Simulation summary

formula  symmetry  method  absolute value of eQV_zz/h at the gallium nucleus [MHz]  highest zero-field quadrupole resonance frequency of the Ga nuclei [MHz]  main component Vzz of the EFG tensor at Se [×10²¹ V/m²]  EFG asymmetry parameter η at the Se site
trigonal Mg2Ga2Se2S3  P-3m1  r²SCAN+rVV10  30.7  15.4  -13.4  0.00